Al$_4$NP$_2$As (Pmm2), +1% uniaxial strain along [001] by GGA-PBEsol (remark: doubtful) → relative permittivity ε$_r$ (electronic contribution, averaged over directions) 9.250, static refractive index n(0) averaged over directions 3.041
C2ZnN2S2 (P21/c) by HSE06+D3(BJ) → average volume per atom 17.5 A^3/atom